Calculated properties

HSE06 ΔSCF on r²SCAN+rVV10 geometries predicts that a C atom (in C4H10Ga; bonded to 3 H and C; one of 2 alike) of reacted GaEt3 (split into C4H10Ga (on O) and C2H5 (on Si)) on amorphous SiO2 after drying, with 1.4 free OH/nm² and exposed, strained Si centers (areal coverage of 0.69 per square nanometer) (remark: not checked against measurements; one small patch, and a learned potential made the glass; the surface is metastable, as it has a lower form; other products may be lower) has a shift in carbon 1s binding energy from that of carbon bonded to 3 H and one C in gaseous triethylgallium (TEG) of -0.07 eV.